{"formula": "Y12Cu5Sn", "sg": "Immm", "xc": "DFT (r2SCAN)", "calculated bandgap energy [eV]": 0.00}
{"formula": "cubic TaKO3", "sg": "Fd-3m", "measured": "TaKO3 (perovskite, Pm-3m): density = 6.97 g/cm³", "xc": "DFT (r2SCAN)", "mass density [g/cm³]": 6.02, "cohesion energy [eV atom⁻¹]": 6.35}
{"formula": "wurtzite LiF", "sg": "P63mc", "xc": "DFT (r2SCAN)", "hydrostatic piezoelectric coefficient dh [pC/N]": 4.7, "minimum principal converse piezoelectric coefficient d with the field along the polar axis [pC/N]": -13.2, "maximum shear piezoelectric coefficient [pC/N]": 36.2, "maximum thickness-shear electromechanical coupling coefficient k² [%]": 34.2}
{"formula": "monoclinic ScYTe2Se2", "sg": "C2/c", "xc": "DFT (r2SCAN)", "calculated minimum direct band gap [eV]": 0.85}